First-principles data

| Crystal | Theory | Remark | Schottky barrier to the conduction band [eV] | Schottky barrier to the valence band [eV] |
|---|---|---|---|---|
| Pm3̄m LuMg (110) on a Pnma GeS (001) substrate | r2SCAN+rVV10 with HSE06 band edges | this method failed a lab check: a barrier's change between two metals on one substrate | 1.04 | 0.65 |